gaseous SbMe2(OiPr), name: isopropoxodimethylantimony by binary-encounter-Bethe (BEB) theory on Hartree-Fock orbitals with an ωB97M-V threshold (remark: this method missed its lab check) => maximum total ionisation cross section by electron impact 19.5 Å²
amorphous In-Ga oxide (In:Ga = 1:5), Ga atom (bonded to 5 O; 3.06 Å from the defect) at interstitial H (charge -1; as a hydroxyl; nearest metals Ga at 2.2 Å, In at 2.6 Å, Ga at 2.8 Å, Ga at 2.8 Å and Ga at 3.1 Å) by r2SCAN (remark: such values missed their lab check; a learned potential made the glass; metals trap two of the electrons, and in HSE06 such forms are almost never as stable as charge +1; includes a lasting rearrangement of the glass) => nuclear quadrupole coupling constant C_Q of ⁷¹Ga -14.0 MHz, ηQ 0.77
zinc-blende GaP [F-43m, #216], Ca(i) center, in the lowest-lying minimum on its diffusion path by r2SCAN (remark: not checked against measurements) => principal value of the isotropic elastic dipole tensor, P, for q = +2 and EF = E_VBM (positive = expansive) 15.1 eV
bare (100) surface of MgO, ordered monolayer of the alcohol C12H26O (R-OH → RO* + H*, R = dodecyl, H* on a surface anion), coverage 3.79 molecules nm⁻², 1 per surface cell by rev-vdW-DF2 (remark: not checked against measurements; protons moved, so the layer isn't quite the equation's product) => average reaction energy per adsorbate (uncoated surface and gas as reference, negative = favourable) -1.61 eV, ΔE_rxn per unit area (vs uncoated surface + gas, negative if exothermic) -6.1 eV/nm²
amorphous form of In2O3, In atom (bonded to 5 O; to 6 O without the defect; 2.14 Å from the defect) at an O vacancy (charge +2; the missing O was bonded to 4 In; nearest metals In at 2.1 Å, In at 2.1 Å, In at 2.6 Å, In at 3.0 Å and In at 3.5 Å) by r2SCAN (remark: such values missed their lab check, which had only other elements; a learned potential made the glass) => ¹¹⁵In NQCC (C_Q) 204 MHz, ηQ 0.70
indium zinc oxide (amorphous, 1 In per 3 Zn), Zn atom (with a share of the trapped electrons; neighbours O at 1.96, 2.06 and 2.08 Å; nearest metal Zn at 2.62 Å; 1.84 Å from the defect) at an O vacancy holding one H (charge -1; as H on metal; the missing O was bonded to 1 In and 3 Zn; nearest metals In at 1.5 Å, Zn at 1.8 Å, Zn at 1.9 Å, Zn at 2.2 Å and In at 3.3 Å) by LAK on r²SCAN geometries (remark: such values missed their lab check; a learned potential made the glass; it may ionize in a larger cell; metals trap two of the electrons, and in HSE06 such forms are almost never as stable as charge +1) => QCC C_Q for Zn-67 14.7 MHz, ηQ 0.72
amorphous WO3 network, reaction W-O + HCl → W-Cl + H-O of one molecule with one W-O bond, before any molecule comes, for a single 1.76 Å bond picked because its product lies low, with 5 O on the attacked W and 2 W on the leaving O at 126° to the bond by r²SCAN+rVV10 (remark: a learned potential made the glass; its cells are open ones, with large voids) => partial charge of the attacked tungsten from Bader analysis 2.94 e, Bader charge q(O) of the leaving atom -1.01 e
Al2O3 on GaN(0001), O atom (bonded to 1 H at 0.97 Å and 2 Al at 1.81 to 2.01 Å; bonded to the added H; 2.9 Å into the amorphous Al2O3 from the interface at the Ga face (0001) of GaN) at interstitial H (charge +1; 2.6 Å into the amorphous Al2O3 from the interface at the Ga face (0001) of GaN) in a stack by PBEsol ΔSCF on HSE06 geometries (remark: atoms' shifts narrowly missed their lab check; one small model of the interface; the glass has partly ordered) => O 1s core-level shift with respect to the mean binding energy in the interior of a-Al2O3 without the defect 1.79 eV, O 1s initial-state shift with respect to the average binding energy in the interior of the amorphous Al2O3 without the defect 1.54 eV, O 1s final-state shift, referenced to the mean peak position in the interior of the pristine amorphous Al2O3 0.25 eV
an α-In2Se3-type monolayer of In2Te3, in a form with sixfold metals and the middle anion off-centre, on its own relaxed lattice by r²SCAN+rVV10 (remark: not checked against measurements) => total energy minus that of the polar structure 29.10 meV per 5-atom cell
gas-phase reaction IrH(PF3)4 → IrH(PF3)3 + PF3 by a collision-limit estimate on r²SCAN-D4//PBE0-D3(BJ) (remark: not checked against measurements) => log₁₀ of the upper-bound high-pressure-limit rate coefficient in s⁻¹ at 200 °C 0.6
pristine Ir(111) slab, gain peak (mostly the symmetric C-H stretch of CH2 bonded to two C) in the infrared difference spectrum (after less before, reacting groups only, field normal to the surface, 20 cm-1 line width) of the step Ru(EtCp)2 → C14H17Ru* + H* (Ru(EtCp)2 dissociates at a C-H bond of an ethyl's CH3), in-plane cell area of 1.0 nm² by r²SCAN+rVV10 (remark: such values missed their lab check in r2SCAN+rVV10; the product may have lower forms) => harmonic frequency 2966 cm^-1
monoclinic HfO2, (Li(i)–Sr(Hf)) defect complex, total magnetization (μB): 1 for q = +2, 0 for q = +1 by HISS (remark: such values missed their lab check) => PL FWHM (0 K, electron capture, initial charge +2) 0.57 eV
amorphous SiO_x (x = 1.75) in a supercell of composition Si40O70, reaction Si-Si + HCl → Si-Cl + H-Si of one molecule with one Si-Si bond, at one 2.35 Å Si–Si bond selected for a low-lying TS, attacked centre linked to 3 O and 1 Si, leaving centre to 3 O and 1 Si with its back bonds at 102°, 103° and 132° to that bond by r²SCAN on r²SCAN+rVV10 geometries (remark: not checked against measurements; the glass is a bond-switching model) => energy of the molecular precursor state relative to the gas-phase molecule plus the empty glass -0.08 eV
indium zinc oxide (amorphous, 2 In per 1 Zn), 12 non-hydroxyl O atoms (those within 4 Å of the defect) at interstitial H (charge +1; as a hydroxyl; nearest metals Zn at 2.4 Å, Zn at 2.5 Å, In at 2.6 Å, Zn at 2.6 Å and Zn at 3.0 Å) by r2SCAN (remark: not checked against measurements; a learned potential made the glass; without the cell's charged background, about 0.2 eV higher per unit of positive charge) => mean initial-state O 1s core-level shift (CLS) in binding energy vs. the same atoms without the defect 0.06 eV
single Cr atom adsorbed on monolayer WS2 by r²SCAN+rVV10 => d_min(adatom–S) at the lowest-energy adsorption site 2.48 Å, adatom height at the lowest-energy site, relative to the outermost atom of the clean surface 1.67 Å, Bader charge at the most stable site 0.60 e, absolute Hirshfeld spin moment of the adatom at its most stable site 4.84 μB
Si2N2O [Cmc21, #36], (C(N)–C(N)) defect complex, ground-state structure at each charge state q by HSE06 (remark: not checked against measurements) => Ω_rel for q = -1 with EF at the valence-band maximum 11.9 Å3, relaxation volume at charge -1, Fermi level at the bottom of the conduction band 2.6 Å3
gaseous 1-C4F8, name: octafluoro-1-butene by binary-encounter-Bethe (BEB) theory on G0W0 levels//ωB97X-D3(BJ) (remark: not checked against measurements) => total electron-impact ionization cross section at 100 eV 14.9 Å², total electron-impact ionization cross section at 200 eV 13.9 Å², total electron-impact ionization cross section at 500 eV 9.27 Å², total electron-impact ionization cross section at 1000 eV 5.93 Å²
reaction RhCl(CO)2* + B* → Rh(CO)2* + BCl* on the Rh(100) surface by harmonic transition-state theory on r²SCAN+rVV10//rev-vdW-DF2 (remark: the same calculation in rev-vdW-DF2 missed its lab check on barriers) => common logarithm of the rate constant of the forward reaction in s⁻¹ per site, at 200 °C and unit coverages 3.8, common logarithm of the rate constant of the forward reaction in s⁻¹ per site, at 300 °C and unit coverages 5.3, common logarithm of the rate constant of the forward reaction in s⁻¹ per site, at 400 °C and unit coverages 6.4, log10 of the reverse reaction rate per site in s⁻¹ at unit coverages and 300 °C 8.4
the gas-phase ligand exchange Ru(acac)2(CO)2 + AlH3 → RuH(acac)(CO)2 + AlH2(acac), acac: acetylacetonate by ωB97M-V//ωB97X-D3(BJ) (ωB97X-V for some structures) (remark: not checked against measurements; one step's saddle wasn't found in DFT) => ΔHTS (298 K, singlet, step 1 of 2, vs. separated reactants) -48.7 kJ/mol
oxygen at an interstitial site near the junction of orthorhombic-phase HfO2(100) and amorphous SiO2, 0.1 Å into the orthorhombic HfO2 from interface 1, bonded to 4 Hf at charge +1, bonded to 3 Hf at charge -2, Fermi level at the VBM of orthorhombic HfO2, against O2 molecules by HSE06 (remark: one site in one model; the defect moves or rebonds away from this site; not checked against measurements) => E^f (q = +1) -0.54 eV, E^f (q = 0) 1.11 eV
gas-phase ion-pair formation e⁻ + AsH(OiPr)2 → As(OiPr)2⁺ + H⁻ + e⁻ by PBE0-D3(BJ)//ωB97X-D3(BJ) (remark: not checked against measurements) => 0 K thermochemical limit for the reaction 8.82 eV
model 2 of an amorphous SiO2 film on amorphous InGaZnO4, In atom (bonded to 6 O at 2.01 to 2.48 Å; 1.6 Å from the defect's centre; 2.5 Å into the amorphous InGaZnO4 from the interface) at a Ga vacancy with added H (charge 0; 1.3 Å into the amorphous InGaZnO4 from the interface) in a stack by HSE06 ΔSCF (remark: atoms' shifts narrowly missed their lab check; one small model of the interface; includes a wider rearrangement of the stack; atoms move off their sites) => In 3d core-level shift with respect to the mean binding energy in the interior of a-InGaZnO4 without the defect 0.32 eV
(101) surface of α-cristobalite SiO2 with a single-silanol density of 4.9 nm⁻², O atom (in Cl2HO3Si; bonded to H and O; accepting an H bond from O, donating an H bond to O) of the adsorbed product of the step O-SiHCl2* + O3 → O-SiCl2(OOOH)* (earlier: SiHCl3 binds at O-H and loses Cl as HCl), adsorbed at a surface density of 0.61 × 10¹⁴ per cm² by r²SCAN on r²SCAN+rVV10 geometries (remark: the product may have lower forms) => atoms-in-molecules (AIM) charge on O in the ground state -0.60 e
Si(111) with a full monolayer of OH groups in on-top sites, band of the bend of OH bonded to Hf and Si (2 modes per cell) at the reacting site after the step O-H* + HfCl4 → O-HfCl3* + HCl, in-plane cell area of 1.2 nm² by PBEsol (remark: not checked against measurements; an idealized termination; the product may have lower forms; rough, from few k-points) => IR intensity per cell summed over both in-plane directions 340 km/mol
amorphous indium gallium zinc oxide with an atomic ratio of In:Ga:Zn = 2:3:1, In atom (bonded to 5 O; 2.60 Å from the defect) at an O vacancy with one H 2.5 Å away (charge -1; as H on metal; the missing O was bonded to 2 In, 1 Ga and 1 Zn; the metals nearest to the vacant site are In at 1.6 Å, Ga at 1.7 Å, Zn at 2.3 Å, In at 2.6 Å and In at 3.5 Å) by LAK on r²SCAN geometries (remark: such values missed their lab check, which had only other elements; a learned potential made the glass; metals trap two of the electrons, and in HSE06 such forms are almost never as stable as charge +1) => ¹¹⁵In NQCC (C_Q) -208 MHz
a bilayer of HfSSe (S-Hf-Se from the bottom) in AbC AcB stacking, sites lettered from the bottom, anions in capitals by LDA (remark: not checked against measurements) => energy of the valence band top measured from the vacuum level above -5.772 eV, CBM energy referenced to the top-surface vacuum level -5.359 eV
amorphous GeO2 network, one He atom, most favorable site in one cell, center to nearest glass atom 2.9 Å before insertion, shortest contact after insertion 2.93 Å for He–O by PBE0-D3(BJ) on r²SCAN+rVV10 geometries (remark: not checked against measurements; a learned potential made the glass) => dissolution energy (referenced to the free gas, negative if favorable) -0.02 eV
C [Fd-3m, #227], (V(C)–B(C)) defect complex, total magnetization (μB): 0 for q = +1, 1 for q = 0 by r2SCAN (remark: such values missed their lab check) => E(q = +1, Req of q = 0) − E(q = +1, Req of q = +1) 0.10 eV, SHR in charge state +1, from the geometry of charge state 0 1.2, effective phonon energy at charge +1, +1/0 configuration coordinate 86 meV, E(q = 0, Req of q = +1) − E(q = 0, Req of q = 0) 0.10 eV, SHR in charge state 0, from the geometry of charge state +1 1.2, effective phonon energy at charge 0, +1/0 configuration coordinate 87 meV
pristine molybdenum (110) substrate, surface Mo atom (bonded to H and 10 Mo; level with the adsorbate-free surface's top heavy atom; one of 2 alike) beside the adsorbed product of the step Ti(NMe2)3* → Ti(NMe2)2* + NMe2* (earlier: Ti(NMe2)4 dissociates at its bond to NMe2), adsorbed at a surface density of 0.89 × 10¹⁴ per cm² by PBEsol ΔSCF on r²SCAN+rVV10 geometries (remark: its lab check passed, but had no case like this; the product may have lower forms) => Mo 3d5/2 BE (vs. EF, one-point calibration to experiment) 227.59 eV, Mo 3d5/2 binding energy shift relative to the substrate peak -0.31 eV
gaseous MoClI, name: chloroiodomolybdenum by binary-encounter-Bethe (BEB) theory on G0W0 levels//ωB97X-D3(BJ) (remark: not checked against measurements) => maximum total ionisation cross section by electron impact 14.9 Å², electron energy at the peak of the ionisation cross section 60 eV
wurtzite AlN with Si on 6.25% of the cation sites and compensating vacancies on 2.08% of the cation sites, (0001) film at 0% biaxial strain, one quasi-random Al44Si3N48 cell, lowest unconstrained path found for polarization reversal in 48 formula units by HSE06 on r²SCAN+rVV10 geometries (remark: not checked against measurements) => transition-state energy for polarization switching, relative to the initial polar state 68.4 meV per formula unit
gallium zinc oxide (amorphous, 2 Ga per 1 Zn), O atom (bonded to 2 Ga; 3.47 Å from the defect) at interstitial H (charge -1; as a hydroxyl; nearest metals Zn at 2.3 Å, Ga at 2.5 Å, Ga at 3.1 Å, Zn at 3.4 Å and Ga at 3.4 Å) by r2SCAN (remark: such values missed their lab check; a learned potential made the glass; metals trap two of the electrons; the sign means little, as η is near 1) => C_Q (e²qQ/h) of ¹⁷O -5.07 MHz, ηQ 0.93